Simulation summary

At the r2SCAN+rVV10 level, the reaction C4H9S* + H2O → BuSH + OH* at a full inhibitor layer of butanethiol (bound by BuSH + OH* → C4H9S* + H2O; 3.0 per nm²) on hydroxylated m-ZrO2(-111) with 4.5 bridging OH/nm² (supercell area of 1.33 nm²) shows a dTS(H–S) of the bond formed in the reaction of 1.51 angstrom, a dTS(O–Zr) of the bond formed in the reaction of 2.27 angstrom, an O–H separation at the saddle point for the bond that breaks of 1.34 angstrom, a shorter of the two scissile sulfur–zirconium bond distances at the transition state of 3.17 angstrom, a longer of the two scissile S–Zr bond lengths in the TS geometry of 4.62 angstrom and a lower limit of the transition-state imaginary frequency of 311 1/cm.
According to RPBE//rev-vdW-DF2, an adlayer of Cp on Al/Ir-terminated IrAl(110) (A = 1.79 nm²) (remark: not checked against measurements; lies above a mixture of thinner and denser layers in rev-vdW-DF2) has a ΔEf per adsorbate at 3.4 nm^-2 vs. CH4(g) and H2(g), mean of 6.99 eV.
At the r2SCAN+rVV10 level, the reaction Si-O + H2O → Si-OH + H-O of one molecule with one Si-O bond in non-crystalline Zn2SiO4 (one scissile bond (1.6 Å, chosen for a low TS), attacked Si center bound to 4 O, leaving-group O to 1 Si and 1 Zn at 109° to the scissile bond) (remark: this method missed its lab check on reaction energies; a learned potential made the glass; other bonds change too; the search is unsure in glasses with a metal) shows a ΔE_rxn (vs. free molecule + empty glass, negative = favourable) of -0.81 eV.
According to transition-state theory on r2SCAN+rVV10, the reaction O-H* + MoO2Cl2 → O-MoO2Cl* + HCl at a full inhibitor layer of (dimethylamino)trimethylsilane (bound by SiMe3(NMe2) + H* → SiC3H9* + C2H7N; 0.7 per nm²) on methylated amorphous SiO2 with 2.8 Si-CH3/nm² and 1.4 OH/nm² (model of SiOCH) (1.45 nm² supercell, gas pressure 10 Pa) (remark: not checked against measurements; one patch of a glass that a learned potential made; the slab may have a lower form; with estimated vibrations) has an Arrhenius activation energy referenced to the adsorbed state at 400 °C of 0.98 eV, a lg(A/s⁻¹) for the forward reaction of the adsorbed reactant, T = 400 °C of 12.5, a log10(k/s⁻¹) from the adsorbed state at 400 °C of 5.2, a log10(k_rev/s⁻¹) at 400 °C of 8.8, an Arrhenius activation energy for product desorption into the gas phase at 400 °C of 0.26 eV and a log10(A_des / s⁻¹) for the gaseous product at 400 °C of 14.9.
At the transition-state theory on r2SCAN+rVV10 level, the reaction O-H* + MoCp2H2 → O-MoH(C5H5)2* + H2 (MoCp2H2 = bis(cyclopentadienyl)dihydridomolybdenum) on amorphous WO3, OH coverage 4.1 nm⁻² (native WOx model) (1.46 nm² supercell, gas pressure 10 Pa) (remark: this method missed its lab check on sticking probabilities; an upper limit; from a constrained structure, not a true saddle; its electronic state is in doubt; one patch of a glass that a learned potential made; with estimated vibrations) shows a log10(r_net / s⁻¹) per site at 150 °C, competing reactions neglected of -16.5, a log10(r_net / s⁻¹) per site at 250 °C, competing reactions neglected of -12.7, a log10(r_net / s⁻¹) per site at 350 °C, competing reactions neglected of -10.9 and a log10(r_net / s⁻¹) per site at 450 °C, competing reactions neglected of -9.5.
According to B3LYP-D4/C-PCM with no outer waters, [Au(NH3)(OH)(H2O)2]2+ (solvent: water) (square-planar coordination, spin singlet) has an oxygen–hydrogen bond length for the most positive hydrogen of 0.978 angstrom, a ZPVE of 274.9 kJ/mol and a coordination number of gold of 4.
According to r2SCAN+rVV10, layered hexagonal GaN doped with 8.33 cat% B, held flat (in-plane lattice fixed to that of wurtzite (0001) at -3% biaxial strain, one Ga44B4N48 special quasirandom structure) (remark: not checked against measurements) has a lattice parameter a of 3.031 angstrom and a cell parameter c of 5.976 angstrom.
At the optB88-vdW//rev-vdW-DF2 level, CNH(a) → CN(a) + H(a) on NiSi(111)-Ni/Si (remark: not checked against measurements) shows a ΔE of reaction with adsorbates at infinite separation of -0.21 eV.
According to HISS, a-InGaZnO (In:Ga:Zn = 5:1:3) with one O atom replaced by N (O site originally coordinated by two Zn at 1.90 and 2.10 Å and two In at 2.11 and 2.15 Å) (remark: a learned potential made the glass; not checked against measurements, and a related check on crystals missed; one site in one model) has a reaction energy for filling the oxygen vacancy with ½N2 (charge state 0 → -1, Fermi level at the CBM, negative if favorable) of 0.29 eV and a reaction energy for filling the oxygen vacancy with ½N2 (charge state +2 → -1, Fermi level at the CBM, negative if favorable) of -0.37 eV.
According to GGA-PBEsol, the band of the antisymmetric As-Cl stretch of Cl bonded to As (one mode per cell) at the reacting site after the step AsCl3(g) → AsCl2* + Cl* (at the two atoms of one dimer (bare Si and bare Si)) on otherwise Cl-covered Si(001)-2×1 (2.4 nm² cell) (remark: not checked against measurements; the product may have lower forms; rough, from few k-points) has a per-cell infrared absorption intensity summed over x and y in the surface plane of 110 km/mol.
At the r2SCAN+rVV10//rev-vdW-DF2 level, Al(CH3CH(CH2)CH3)3Br adsorbed on Al-terminated γ-TiAl(110) (remark: the same calculation in rev-vdW-DF2 missed its lab check; the slab's lower magnetic state isn't used) shows a formation energy w.r.t. Al(s) + HBr(g) + CH4(g) + H2(g) of 6.01 eV.
According to HSE06 on r2SCAN+rVV10 geometries, lanthanum- and gadolinium-doped HfO2 in the nonpolar Pbcn o-phase (3.12% and 3.12% of cation sites, respectively) with a compensating oxygen deficiency of 1.56% of the O sites (cell and ions relaxed to zero stress, single Hf30LaGdO63 SQS cell) (remark: not checked against measurements) has an energy relative to the polar o-phase (Pca2_1) of 16.1 meV per formula unit.
According to r²SCAN, the boron–titanium complex (B_Si–Ti_Si) in beta-trisilicon tetranitride (charge -1, Cs symmetry, local vibrational mode: the 3rd highest of 3, mostly of atoms other than the defect's B, in a phonon gap) (remark: its lab check passed, but had no case like this; may lie within the host's longitudinal optical band) has a wave number within the harmonic approximation of 761 1/cm.
At the r2SCAN+rVV10 level, Mo(NMe2)4 adsorbed on bare Co(0001) (associative (non-dissociative) adsorption at 0.68 nm⁻²) shows a shortest bond from adsorbate Mo to surface Co of 2.64 angstrom, a shortest bond from adsorbate N to surface Co of 1.99 angstrom, a largest adsorption-induced change in Mo-N bond length of 0.292 angstrom and a largest adsorption-induced change in C-N bond length of 0.016 angstrom.
At the HSE06 (partly with r2SCAN force constants) + T-matrix and Boltzmann transport level, chromium replacing boron (Cr_B) in zinc-blende boron monophosphide (defect density 1e20 cm-3, +1 charge state, 2 unpaired spins, electron-phonon scattering not included) (remark: the same calculation in r2SCAN missed its lab check on dopants that give free carriers; leaves out scattering by the defect's spin or reorientation; from a small supercell, whose images affect the defect strongly) shows a κph at room temperature for a 20 nm phonon-boundary scattering length of 26.1 W/mK, a κph at room temperature for a 100 nm phonon-boundary scattering length of 54.9 W/mK and a κph at room temperature for a 1000 nm phonon-boundary scattering length of 87.7 W/mK.
At the r²SCAN level, Pca2_1 Hf0.5Zr0.5O2:(Al,Ti) with 12.5% Al and 6.25% Ti on the cation sublattice and 3.12% charge-compensating V_O on the O sublattice (cell and ions relaxed to zero stress, single Hf13Zr13Al4Ti2O62 SQS cell) (remark: not checked against measurements; a more distorted form of the stress-free polar phase is lower) shows a lattice parameter a of 5.285 angstrom, a b of 4.980 angstrom and a cell parameter c of 5.085 angstrom.
At the transition-state theory on HSE06-D3(BJ)//r2SCAN+rVV10 level, the reaction N-AlEt2* + H → N-AlEt(CH2CH2)* + H2 (hydrogen abstraction by a radical; following N-H* + AlEt3 → N-AlEt2* + C2H6; the grafted Al is bonded to one N and one NH2 of the surface) on NH2/H-terminated AlN(10-10) (one NH2 per surface Al, one H per surface N) (simulation cell of area 0.93 nm²) (remark: not checked against measurements) shows a lg(r/s⁻¹) per vacant site for reaction from the gas phase at 100 °C and 1 Torr of 4.7, a lg(r/s⁻¹) per vacant site for reaction from the gas phase at 200 °C and 1 Torr of 4.9, a lg(r/s⁻¹) per vacant site for reaction from the gas phase at 300 °C and 1 Torr of 5.0 and a lg(r/s⁻¹) per vacant site for reaction from the gas phase at 400 °C and 1 Torr of 5.1.
According to HSE, interstitial H in a stack of amorphous HfO2 between TiN(001) electrodes with 5.2 more O per nm² (6.1 Å from the electrode's outer plane at interface 1, in the amorphous HfO2, 8.6×10¹³ per cm²) (remark: one site in one model; includes a wider rearrangement of the stack; only one void was searched; not checked against measurements) has an E_f at the electrode's EF (H2 molecule reference) of -0.42 eV.
According to harmonic transition-state theory on optB88-vdW//rev-vdW-DF2, the decomposition of adsorbed Mo(NH2)(CO)3 to adsorbed Mo(CO)3 and NH2 over the Mo/N-terminated (001) surface of β-Mo2N (remark: the same calculation in rev-vdW-DF2 missed its lab check on barriers) has a log10 of the forward rate coefficient in s⁻¹ at 200 °C of 5.4, a log10 of the forward rate coefficient in s⁻¹ at 300 °C of 6.8, a log10 of the forward rate coefficient in s⁻¹ at 400 °C of 7.7 and a log10 kb (s⁻¹ per site, unit coverages) at 300 °C of 9.9.
At the r²SCAN level, GaN:Te (P6₃mc) with [Te] = 6.1×10²⁰ cm⁻³ (1.39% of N sites) (without spin-orbit coupling, periodic arrangement of neutral dopant atoms, undoped bulk r2SCAN cell dimensions) (remark: the same calculation in HSE06 missed its lab check) shows a Fermi level position above the VBM of 3.227 eV, an increase in the optical gap ΔEg,opt of 1.022 eV, a m*_opt (electrons) of 0.375 m_e and an ωp (unscreened) of 1.50 eV.
According to ωB97M-V/SMD//B3LYP-D4, the aqueous oxidation of the Si-Si bond of Si(OH)3-SiH2BH3⁻ (a cluster model of boron-doped silicon) by H2O2 (3 further explicit waters, etchant at 1 mol/L, multistep oxidation) (remark: this method missed its lab check; a lower path may exist) has a Δ‡G at 25 °C (greatest increase from the reactants or any preceding local minimum) of 125.2 kJ/mol, a per-bond log10 TST rate (rate in s⁻¹) for 1 M etchant at T = 25 °C of -9.1 and a common logarithm of the per-bond second-order rate constant k2 in L mol⁻¹ s⁻¹ (Eyring theory, 25 °C, infinite dilution) of -9.1.
At the GGA-PBEsol level, a rutile cell of 8 TiO2 formula units with substitution of 1 Y for Ti and 1 Cl for O (lowest-energy arrangement identified, zero stress, space group Cm (No. 8), axes of the ideal rutile cell with a ≤ b) (remark: not checked against measurements; undoped rutile TiO2 comes out much too soft; includes local shifts around the defects) shows a mean polar off-centring of titanium along the a axis of 0.097 angstrom, an average polar displacement of Ti along b of 0.094 angstrom and an average polar displacement of Ti along c of 0.000 angstrom.
According to ωB97M-V/C-PCM//B3LYP-D4, Si-N bond breaking by H2O, with assistance from H3PO4, in the water-solvated Si(CH2SiH3)(OH)2-NHSiH3 cluster model of SiCN (with 3 extra explicit water molecules and 1 M etchant, via an associative route) (remark: this method missed its lab check; ωB97M-V's Si-N barriers are far below those from measured etch rates) has a Δ‡G at 25 °C (greatest increase from the reactants or any preceding local minimum) of 45.5 kJ/mol and a per-bond log10 TST rate (rate in s⁻¹) for 1 M etchant at T = 25 °C of 4.8.
At the scalar-relativistic r2SCAN level, an isolated pair of neutral K and Au atoms (lowest electronic state found, head-on collision, by centre-of-mass energy) (remark: not checked against measurements) shows a minimum interatomic separation R_min in a collision at 1000 eV of 0.627 angstrom and a minimum interatomic separation R_min in a collision at 3000 eV of 0.4416 angstrom.